DFT results

| Compound | Case | Method | Remark | C_Q(¹⁷O) [MHz] | Quadrupole asymmetry parameter η |
|---|---|---|---|---|---|
| amorphous InGaZnO4 of low density (5.24 g/cm³) | O atom (bonded to 2 Ga and 2 Zn; 3.28 Å from the defect) at an O vacancy (charge 0; the missing O was bonded to 1 Ga and 3 Zn; nearest metals Ga at 1.6 Å, Zn at 1.7 Å, Zn at 2.5 Å, Zn at 2.6 Å and Zn at 3.7 Å) | r2SCAN | such values missed their lab check; a learned potential made the glass | 3.04 | 0.41 |